Computed values

1. In2GeSe [I-42d], Se on In's site, in the growth that favours it most: r2SCAN+rVV10 with HSE06 band edges formation energy with Fermi level in mid gap 2.46 eV
2. NdRh2B2C [I4/mmm], neutral Va_Nd defect, Nd-rich: DFT-r2SCAN formation energy 6.01 eV
3. TmAl2(100) slab [Fd-3m], terminated by a half-occupied layer of Tm, with 2 Al beneath: DFT-r2SCAN work function 3.41 eV
4. chalcopyrite-type zinc germanium diphosphide, neutral Va_P defect, P-rich: DFT-r2SCAN formation energy 2.40 eV